{"compound": "(101) face of alpha-cristobalite SiO2 carrying 4.9 hydroxyls per square nanometre as single silanols", "system": "C atom (in C7H12NOZr; bonded to 3 H and N; one of 2 alike) of the adsorbed product of the step O-Zr(C5H5)(NMe2)2* + H2O → O-Zr(C5H5)(NMe2)(OH)* + HNMe2 (earlier: ZrCp(NMe2)3 binds at O-H and loses NMe2 as HNMe2), coverage 0.61 × 10¹⁴ cm⁻²", "method": "r²SCAN+rVV10", "remark": "the product may have lower forms", "shortest C-H bond distance [Å]": 1.09, "longest C-H bond distance [Å]": 1.10, "internuclear distance of the carbon-nitrogen bond [Å]": 1.46, "height h above the top non-H atom of the adsorbate-free slab [Å]": 2.7}
{"compound": "(2×2)-O_hcp/Ru(0001) at θ_O = 0.25", "system": "C atom (bonded to 3 H and C) of intact adsorbed BuOH, coverage 0.99 × 10¹⁴ cm⁻²", "method": "r²SCAN+rVV10", "shortest C-H bond distance [Å]": 1.09, "longest C-H bond distance [Å]": 1.10, "bonded C–C distance [Å]": 1.52, "height h above the top non-H atom of the adsorbate-free slab [Å]": 2.8}
{"compound": "adsorbate-free Mo (110) facet", "system": "C atom (bonded to 3 H and N; one of 6 alike) of intact adsorbed ZrCp(NMe2)3, coverage 0.89 × 10¹⁴ cm⁻²", "method": "r²SCAN+rVV10", "shortest C-H bond distance [Å]": 1.09, "longest C-H bond distance [Å]": 1.12, "internuclear distance of the carbon-nitrogen bond [Å]": 1.46, "height h above the top non-H atom of the adsorbate-free slab [Å]": 2.8}
{"compound": "hydroxylated m-HfO2(-111) with terminal and bridging OH coverages of 2.3 and 2.3 nm⁻²", "system": "C atom (bonded to 3 H and Al; C-Al 1.95 Å) of intact adsorbed AlMe2Cl, coverage 0.76 × 10¹⁴ cm⁻²", "method": "r²SCAN+rVV10", "shortest C-H bond distance [Å]": 1.09, "longest C-H bond distance [Å]": 1.10, "height h above the top non-H atom of the adsorbate-free slab [Å]": 3.0}
{"compound": "amorphous Al2O3 bearing 7.2 OH groups per square nanometer", "system": "C atom (bonded to 3 H and Al; one of 2 alike) of intact adsorbed AlHMe2, coverage 0.90 × 10¹⁴ cm⁻²", "method": "r²SCAN+rVV10", "remark": "one small patch, and a learned potential made the glass; the surface is metastable, as it has a lower form; a bond of the surface opens", "shortest C-H bond distance [Å]": 1.09, "longest C-H bond distance [Å]": 1.10, "internuclear distance of the carbon-aluminum bond [Å]": 1.97, "height h above the top non-H atom of the adsorbate-free slab [Å]": 0.9}
{"compound": "bare amorphous InGaZnO4", "system": "C atom (bonded to 3 H and C; 0.6 Å above the adsorbate-free surface's top heavy atom; one of 2 alike) of intact adsorbed AlEt3, coverage 0.86 per nm²", "method": "r²SCAN+rVV10", "remark": "one small patch, and a learned potential made the glass; at best metastable, as a reacted form is lower", "shortest C-H bond distance [Å]": 1.09, "longest C-H bond distance [Å]": 1.10, "bonded C–C distance [Å]": 1.54}
{"compound": "β-Si3N4(0001) with 6.0 NH2 and 6.0 NH per nm²", "system": "C atom (in C2H9N2Si; bonded to 3 H and N; one of 2 alike) of the adsorbed product of the step N-SiH(NMe2)2* + NH3 → N-SiH(NH2)(NMe2)* + HNMe2 (earlier: SiH(NMe2)3 binds at N-H and loses NMe2 as HNMe2), coverage 0.67 per nm²", "method": "r²SCAN+rVV10", "remark": "the product may have lower forms", "shortest C-H bond distance [Å]": 1.09, "longest C-H bond distance [Å]": 1.10, "internuclear distance of the carbon-nitrogen bond [Å]": 1.45, "height h above the top non-H atom of the adsorbate-free slab [Å]": 2.9}